Crystal  Symmetry  System  Theory  Remark  Result
am-InGaZnO4  -  O atom (bonded to 1 In, 1 Ga and 1 Zn; 2.80 Å from the defect) at an O vacancy (charge +2; the missing O was bonded to 1 In and 3 Zn; nearest metals Zn at 2.2 Å, In at 2.2 Å, Zn at 2.4 Å, Zn at 2.5 Å and Zn at 3.3 Å)  HSE06 on r²SCAN geometries  such values missed their lab check; a learned potential made the glass  nuclear quadrupole coupling constant C_Q of ¹⁷O 6.15 MHz
gamma-Nb4N3  No. 139  r²SCAN geometry  LAK  -  resistivity–mean free path product for transport along a, constant-λ approximation 9.43 ×10⁻¹⁶ Ω m²; product of bulk resistivity and electron mean free path for current along c, with constant mean free path 14.9 ×10⁻¹⁶ Ω m²; ρλ (constant λ, from direction-averaged σ) 10.7 ×10⁻¹⁶ Ω m²
wurtzite GaN with 12.5% Zn and 4.17% Mo on the cation sublattice  -  zero external stress, random alloy modelled by one Ga40Zn6Mo2N48 SQS, no domain walls  HSE06 hybrid DFT  not checked against measurements  piezoelectric tensor element e33 0.70 C m⁻²; piezoelectric tensor element e31 -0.36 C m⁻²; piezoelectric tensor element e15 -0.22 C m⁻²; clamped-film piezoelectric coefficient e31,f -0.56 C m⁻²
Ge-terminated Si(001)-(2×1), clean apart from the reaction site, with Ge as the top atomic layer  -  reaction SiH2CH3* → SiH(CH3)* + H* (decomposition of an adsorbed fragment; the group's H moves to a surface Ge atom that is three or more bonds from its site, and its Si atom bonds to a surface Ge atom that is two bonds from its site) at the two atoms of one dimer (Ge-SiH2CH3 and Ge-H), 2.36 nm² slab cell  RPBE//r²SCAN+rVV10  r2SCAN+rVV10 missed its lab check on barriers; a state with two lone dangling bonds may have a lower, spin-polarized form; the saddle may be that of another motion  activation energy barrier (Ea) 1.54 eV; reverse activation energy 1.03 eV
B2 TiRu  No. 221  r²SCAN geometry  r²SCAN + Boltzmann transport with a constant mean free path  not checked against measurements  orbital MR (B ⊥ I, Bλ = 100 T nm, three-axis average) 0.49 %; orbital MR (B ⊥ I, Bλ = 1000 T nm, three-axis average) 31 %; longitudinal Lorentz-force magnetoresistance Δρ/ρ0 (three-axis mean, B × mean free path = 100 T nm) 0.031 %; longitudinal Lorentz-force magnetoresistance Δρ/ρ0 (three-axis mean, B × mean free path = 1000 T nm) 0.67 %
silylated SiO2 (α-cristobalite, (101) face) with 2.4 –OSi(CH₃)₃ and 2.4 residual OH per nm²  -  O atom (in C3H6O; bonded to C, and to Si of the surface) of reacted acetone (turned into C4H9O (with CH3 from the slab, on Si)), surface coverage 0.61 nm⁻²  r²SCAN ΔSCF on r²SCAN+rVV10 geometries  not checked against measurements; one of several forms of this termination; other products may be lower  core-level O 1s binding-energy shift (relative to O bonded to C in gaseous acetone) -1.51 eV; initial-state part of the O 1s shift (relative to O bonded to C in gaseous acetone) -0.34 eV; final-state (screening) part of the O 1s shift (relative to O bonded to C in gaseous acetone) -1.17 eV
Al in place of Hf at the 180° domain wall on (110) in polar orthorhombic (Pca21) HfO2  -  with the tetragonal pattern reversed and the polar layers in register, charge -1, defect at (0, 0, 0) of the non-polar parent's cell, one defect per 73 Å² of wall  r²SCAN+rVV10  -  minimum Al bond length at the lowest-energy domain-wall site 1.85 angstrom; QTAIM (Bader) net charge of Al at its lowest-energy position at the domain wall 2.59 e; d_min(Al) in the preferred domain 1.89 angstrom; Bader charge on Al in the energetically favoured domain 2.59 e
non-crystalline HfO2 carrying 6.7 OH per nm² of surface  -  surface Hf atom (bonded to 6 O, and to N of the adsorbate; 3.2 Å below the adsorbate-free surface's top heavy atom) beside intact adsorbed SiMe3(NMe2), surface coverage 0.84 nm⁻²  HSE06 ΔSCF on r²SCAN+rVV10 geometries  its lab check passed, but had no case like this; one small patch, and a learned potential made the glass; less sure for a transition metal in a compound  XPS chemical shift of Hf 4f7/2 from the substrate component 0.30 eV
B-tantalum pentoxide  -  substitutional chlorine impurity at the oxygen site (Cl_{O}), Wyckoff 4e, CN = 2 (Ta), ⟨d⟩ = 1.91 Å, best-case growth for incorporation, μ − μ(element) = -2.05 eV for Cl and -4.21 eV for O  r²SCAN with HSE06 band edges  not converged with the cell's size; not checked against measurements  defect formation energy of the +1 charge state for EF at the valence band edge -2.55 eV; formation energy ΔEf with the Fermi level at the center of the bandgap -0.18 eV
dissociative (e,2e) reaction of gas-phase AgS leading to S⁺ and atomic Ag  -  -  ωB97M-V//ωB97X-D3(BJ)  not checked against measurements  thermochemical onset at 0 K 12.80 eV
amorphous multicomponent oxide with In, Ga and Zn cations in a mole ratio of 5:1:6  -  Zn atom (bonded to 5 O; to 4 O without the defect; 2.36 Å from the defect) at interstitial H (charge -1; as a hydroxyl; nearest metals Zn at 2.3 Å, Zn at 2.4 Å, Zn at 2.8 Å, Zn at 2.8 Å and In at 2.8 Å)  r2SCAN meta-GGA  not checked against measurements; a learned potential made the glass; it may ionize in a larger cell; metals trap two of the electrons, and in HSE06 such forms are almost never as stable as charge +1; includes a lasting rearrangement of the glass; without the cell's charged background, about 0.2 eV higher per unit of positive charge; with the core hole its sign may differ  Zn 1s binding energy shift in the initial-state approximation, relative to the Zn mean in the pristine film -0.02 eV; initial-state ΔBE(Zn 1s) vs. the same atom without the defect -0.21 eV
reaction in which H2O2 in water oxidizes the gallium–arsenic bond of the GaAs model cluster Ga(OH)2(H2O)-AsH2  -  1 M etchant, +2 explicit H2O, multi-step oxidation  ωB97M-V/C-PCM//B3LYP-D4  this method missed its lab check; B3LYP-D4 and ωB97M-V disagree, so the saddle may be misplaced; probably too high, as this functional overestimates saddles with a long O-O bond; the metal has fewer neighbors than in many solids, so may react far more easily than its film; the metal may hold too few waters; ωB97M-V's barriers on metals are below measured ones  maximum Gibbs energy rise from the reactants or any minimum to a later transition state at 25 °C 110.1 kJ/mol; log10 of the Eyring rate constant per bond (s⁻¹) at 25 °C and 1 M etchant -6.5
hexagonal Ni2Ta9S6  No. 189  r²SCAN geometry  PBEsol + Boltzmann transport with a constant mean free path  the same calculation in r2SCAN missed its lab check; so anisotropic that a polycrystal's value can lie far from the mean  single-band carrier concentration at 295 K from the absolute value of the mean RH 1.13 ×10²² cm⁻³; carrier Hall mobility normalised to a mean free path of 1 nm at 295 K 1.09 cm²/Vs
orthorhombic iridium monosilicide  No. 62  one N atom captured by the Si monovacancy, 4-fold Ir-coordinated N, matrix Ir moved away from the lattice positions  r2SCAN meta-GGA  -  smallest ħω of the three localized N modes in a rigid host lattice 55 meV; ħω_2 of N in the frozen host (ω1 ≤ ω2 ≤ ω3) 72 meV; ħω_max of the three N modes (fixed host) 88 meV
amorphous Ga-Zn-O with Ga:Zn = 1:1  -  Zn atom (neighbours O at 1.91, 1.94, 1.98 and 2.00 Å; nearest metal Zn at 2.92 Å; 4.99 Å from the defect) at an O vacancy (charge +1; the missing O was bonded to 2 Ga and 1 Zn; nearest metals Ga at 1.8 Å, Zn at 2.2 Å, Ga at 2.9 Å, Zn at 2.9 Å and Ga at 3.2 Å)  LAK on r²SCAN geometries  a learned potential made the glass; this form is never the stable one in HSE06  atomic s spin population ρs in the PAW sphere 0.003 electrons; np↑ − np↓ within the atomic PAW sphere 0.003 electrons; l = 2 spin population in the atom's PAW augmentation sphere 0.004 electrons
Al in place of Hf paired with a vacancy of O at the head-to-tail 90° domain wall on (011) in polar orthorhombic (Pca21) Hf0.5Zr0.5O2  -  a twin that exchanges b and c, by the operation (a,c,b), cations ordered in planes that alternate along a, charge +1, defect at (0, 0, 0) and (0.25, -0.25, -0.25) of the non-polar parent's cell, 3-fold O site, one defect per 75 Å² of wall  r²SCAN+rVV10  not checked against measurements; the periodic cell distorts the wall's potential step; uncorrected for its images' field, which can attract the wall  abs(E_domain 1 − E_domain 2) of the defect 0.000 eV
amorphous multicomponent oxide with In, Ga and Zn cations in a mole ratio of 2:2:1  -  O atom (of a hydroxyl; neighbours In at 2.22 Å (which has 5 O), In at 2.28 Å (6 O), In at 2.42 Å (5 O); H at 0.973 Å; 0.97 Å from the defect) at interstitial H (charge +1; as a hydroxyl; nearest metals In at 2.6 Å, In at 2.8 Å, In at 2.9 Å, In at 3.0 Å and Ga at 3.1 Å)  r²SCAN with a full core hole  such values missed their lab check; a learned potential made the glass  defect-induced shift of the same atom's O K-edge onset 2.03 eV; change in oxygen K-edge X-ray absorption centroid energy from that of the same atom without the defect 0.82 eV
an adlayer of SiH on Cu(111)  -  0.9 nm² cell  rev-vdW-DF2  at best metastable in rev-vdW-DF2  ΔEf per adsorbate at 14.4 nm^-2 vs. SiH4(g) and H2(g), mean -0.15 eV
substitutional Sn at a top-layer Si site of the Si-terminated C54-TiSi2(111) surface  -  crystal axes a, b, c in order of increasing length  rev-vdW-DF2  the clean surface is partly reconstructed  h_Sn above the clean-surface top atomic plane 0.54 angstrom; off-site displacement of Sn 0.57 angstrom; Sn–Si NN distance 2.77 angstrom; Sn–Ti NN distance 2.79 angstrom; net Bader charge of Sn -0.11 e; largest host-lattice atomic displacement u_max 0.16 angstrom
dissociative ionization of gaseous P(SiH3) by electron impact yielding P⁺ + SiH3 + 2 e⁻  -  -  ωB97M-V//ωB97X-D3(BJ)  not checked against measurements  thermochemical onset at 0 K 12.97 eV
zincblende GaN containing substitutional Be (4.17 at.%, cation basis) and O (4.17 at.%, anion basis)  -  fully relaxed, single Ga46Be2N46O2 SQS  HSE06 on r²SCAN+rVV10 geometries  not checked against measurements  valence band edge relative to the wurtzite VBM, with levels aligned at the anions 0.01 eV; conduction band minimum relative to that of the wurtzite phase, anion-aligned -0.18 eV
non-crystalline Al2O3 carrying 7.2 OH per nm² of surface  -  surface Al atom (bonded to 5 O, and to N of the adsorbate; 1.9 Å below the adsorbate-free surface's top heavy atom) beside intact adsorbed pyridine, surface coverage 0.90 nm⁻²  PBEsol ΔSCF on r²SCAN+rVV10 geometries  one small patch, and a learned potential made the glass; the surface is metastable, as it has a lower form  XPS chemical shift of Al 2p3/2 from the substrate component 0.45 eV
isolated neutral Br–Tl diatomic system  -  lowest potential curve found, separated-atom asymptote set to zero  scalar-relativistic MP2  not checked against measurements; lacks spin-orbit coupling, which matters here  pair interaction energy at an interatomic distance of 1.8 Å 5.296 eV; pair interaction energy at an interatomic distance of 2 Å -0.244 eV; pair interaction energy at an interatomic distance of 2.2 Å -2.762 eV
the gas-phase ligand exchange CoCp2 + AlH3 → CoHCp + AlH2Cp  -  -  r²SCAN-D4//ωB97X-D3(BJ)  not checked against measurements; one step's saddle wasn't found in DFT  transition-state enthalpy at 298 K (relative to the separated reactants, doublet path, step 1 of 2) 18.3 kJ/mol
amorphous ZrF4 (a-ZrF4)  -  reaction Zr* + 4 F* + 3 CH4(g) → Zr vacancy + ZrF(CH3)3(g) + 3 HF(g) at a top Zr atom (originally bonded to 6 F), lateral cell area of 1.39 nm²  HSE06-D3(BJ)//r²SCAN+rVV10  r2SCAN+rVV10 missed its lab check on which materials etch; one site of one small amorphous model  overall reaction energy per atom removed 9.80 eV
the reaction W((CH3)3CN)2(N(CH3)2)2* → W(CH3C(CH2)(CH3)N)((CH3)3CN)(N(CH3)2)2* + H* on Si-terminated tetragonal WSi2(112)  -  -  optB88-vdW//rev-vdW-DF2  this method puts whole depositions too far uphill  reaction energy for separately adsorbed reactants and products -0.92 eV
amorphous In-Ga-Zn oxide (In:Ga:Zn = 5:1:3)  -  O atom (bonded to 4 In; 2.93 Å from the defect) at an O vacancy holding one H (charge +1; as H on metal; the missing O was bonded to 3 In and 1 Zn; nearest metals In at 2.0 Å, In at 2.2 Å, Zn at 2.2 Å, In at 2.7 Å and In at 3.5 Å)  r2SCAN meta-GGA  such values missed their lab check; a learned potential made the glass  nuclear quadrupole coupling constant C_Q of ¹⁷O 3.16 MHz; asymmetry parameter η of the electric field gradient tensor 0.64
SiICH3* dissociation to CH3* and SiI* on the silicon-terminated hexagonal MoSi2(10-11) surface  -  -  harmonic transition-state theory on RPBE//rev-vdW-DF2  -  log10(k1/s⁻¹), forward step, T = 200 °C 0.4; log10(k1/s⁻¹), forward step, T = 300 °C 2.5; log10(k1/s⁻¹), forward step, T = 400 °C 4.0; log10 of the reverse rate coefficient in s⁻¹ per surface site at 300 °C, for unit coverages of the reacting species -0.3
amorphous Ga-Zn-O with Ga:Zn = 1:2  -  O atom (neighbours Zn at 1.90 Å (which has 4 O), Zn at 1.92 Å (4 O), Zn at 1.95 Å (3 O), Zn at 2.07 Å (4 O); 3.65 Å from the defect) at an O vacancy holding one H (charge 0; as H on metal; the missing O was bonded to 1 Ga and 3 Zn; nearest metals Ga at 1.8 Å, Zn at 2.1 Å, Zn at 2.2 Å, Zn at 3.0 Å and Ga at 3.3 Å)  HSE06 on r²SCAN geometries  not checked against measurements; a learned potential made the glass; this form is never the stable one in HSE06  Fermi contact coupling A_iso of ¹⁷O -41.4 MHz; oxygen-17 principal hyperfine parameter A of smallest magnitude -33.1 MHz; principal ¹⁷O HFCC (middle in magnitude) -33.5 MHz; ¹⁷O hyperfine coupling Azz (largest-magnitude principal value) -57.6 MHz
Ta_Mo–V_Te complex in free-standing monolayer 2H-MoTe2  -  -  rev-vdW-DF2  not checked against measurements  formation energy when neutral (from bcc Ta, bcc Mo and solid Te) 2.19 eV
CoSi2(111) without adsorbates, its outer trilayer consisting of one Co plane between two Si planes  -  F atom (bonded to C; one of 2 alike) of intact adsorbed CF2, surface coverage 0.91 nm⁻²  r²SCAN on r²SCAN+rVV10 geometries  at best metastable, as a reacted form is lower  ground-state Bader charge of F -0.67 e; Q_Bader of F (final state, incl. core-hole charge) 0.01 e; adsorbate Bader electron gain in the core-hole state (overstates charge transfer) 0.65
Ca2MgPd2  Immm  r2SCAN structure, axes a < b < c  PBEsol + Boltzmann transport with a constant relaxation time  the same calculation in r2SCAN missed its lab check on Hall coefficients for a constant mean free path; the mean Hall coefficient's sign depends on the scattering that is assumed  ordinary RH (B ∥ a, B → 0, 295 K) 0.282 ×10⁻¹⁰ m³/C; ordinary Hall effect (OHE) coefficient in a weak b-axis magnetic field at 295 K (negative for electrons) -0.476 ×10⁻¹⁰ m³/C; ordinary Hall coefficient R0 in the low-field limit (T = 295 K, H ∥ c, negative for electrons) 0.593 ×10⁻¹⁰ m³/C; orientation-averaged normal Hall coefficient at 295 K (low field, negative for n-type conduction) 0.133 ×10⁻¹⁰ m³/C